compound & space group & case & functional & remark & result \\
\hline
hexagonal WC & P-6m2 & under uniaxial strain of +2.4% in the [1-100] direction & HSE06 & - & density of states within about 0.2 eV of the Fermi energy 0.098 states/eV per atom; energy difference ΔE with respect to the unstrained lattice 12.50 meV per atom; uniaxial tensile stress (negative in compression) 16.24 GPa \\
CsCrTe2 & R3m & at a pressure of 2 GPa & MACE-MPA-0 (machine-learned potential) & - & volume 31.7 Å³ per atom \\
UPb & I41/amd & - & rMS-RPBEl & - & density of states within about 0.2 eV of the Fermi energy 2.329 states/eV per atom; average Fermi velocity 1.622 10⁵ m/s; spin polarization near EF 67.83 %; largest on-site spin moment 2.566 μB \\
GaBNSb & P3m1 & at a pressure of 4.5 GPa & r2SCAN & - & density of states within about 0.4 eV of the Fermi energy 0.134 states/eV per atom \\
Ca3AsBrCl2 & P4/mmm & - & BEEF-vdW & - & softest optical mode frequency at q = 0 (negative if unstable) 39.19 1/cm \\
BaSrHfS4 & Cmmm & +1% biaxial strain in (001), no Poisson relaxation & r2SCAN+SOC & doubtful & hole effective mass (harmonic mean over directions) 0.901 m_0 \\
Cs2LiFeCl6 & Fm-3m & - & PBEsol & not the ground state & largest on-site spin moment 3.846 μB \\
Y3Ru2Sn & P4/mmm & - & HSE06 & - & formation energy -0.58 eV atom⁻¹ \\